Simulation summary

Within r²SCAN, a neutral vacancy on the Cu sublattice (VCu) (next to 3 Ag, 2 Au and 3 Sn) in trigonal Au₄AgCu₂Sn₅ (No. 156) (36-atom supercell, elemental reference states) is found to have a formation energy of 0.3 eV.